Computed values

Within HSEsol, the (110) surface of zinc-blende AlAs (space group F-43m) (18.1 Å film) is found to have a computed band-gap energy of 1.59 eV. Experimentally, bulk AlAs (F-43m) has a band gap of 2.16 eV (approximate).